First-principles data

SnHg₂GeAsP₃ [P1, #1] | AM05 (remark: doubtful: it includes the strain energy of another functional's geometry) | E_f: -0.09 eV atom⁻¹
AgNbHf, film, in (100) orientation,, ≈8 Å thick, Ag → Li substitution at the outermost Ag sites | vdW-DF-cx | mean density of states in a window of roughly ±0.2 eV centred on EF: 0.835 states/eV per atom
Mo₂Ti₂CN₃ [P3m1, #156], substitutional Nb impurity at the Ti site (next to 3 C and 3 N), substitution level 1/8 | PBEsol | mean density of states in a window of roughly ±0.4 eV centred on EF: 0.423 states/eV per atom | spin polarization P close to the Fermi level: -1.83 % | total magnetic moment per cell: 1.304 μ_B | highest spin magnetic moment among all atomic sites: 0.168 μ_B
Ca₃SiO [Imma, #74], substitutional S impurity at the Si site, substitution level 1/6 | optPBE-vdW | ΔE_sub: -0.75 eV